Computed values

Q: What does PET-OMat-S (machine-learned potential) give for Ag1 Al1 Cu1 (space group Pmmm, orthorhombic)?
A: The average volume per atom is 18 A^3/atom.

Q: What does RPBE give for PbCdSeTe (space group R3m) (remark: without LO-TO splitting)?
A: The highest Γ-point phonon frequency is 118 1/cm.